DFT results

Q: What does PBEsol give for triclinic Y2Sc2Ag7Hg (P1)?
A: The mean distance from Hg to its 10 nearest neighbours is 2.971 Å.